Calculated properties

WC run on ordered Mo0.25W0.75Au2 [Imm2] (remark: doubtful: it includes the strain energy of another functional's geometry) finished: mixing energy relative to MoAu2 and WAu2 in the Cmcm structure = -1.251 meV atom⁻¹